Calculated properties

Q: What does HSE06 on r2SCAN geometries give for an In atom (bonded to 6 O; 2.70 Å from the defect) at interstitial H (charge +1; as a hydroxyl; nearest metals Zn at 2.2 Å, Ga at 2.4 Å, In at 2.7 Å, Ga at 2.8 Å and In at 2.9 Å) in InGaZnO4 in the amorphous phase (remark: such values missed their lab check, which had only other elements; a learned potential made the glass)?
A: The quadrupole coupling C_Q of ¹¹⁵In is 191 MHz.